| Compound | Space group | System | Functional | Result |
|---|---|---|---|---|
| FeAc2NaSe6 | Fm-3m | - | BEEF-vdW | N(E) within ~0.2 eV of EF 0.816 states/eV per atom; maximum atom-resolved spin moment 2.045 μ_B |
| BiY2C2 | I4/mmm | constrained to the Y2BiO2 lattice | WC | N(E) within ~0.2 eV of EF 0.749 states/eV per atom |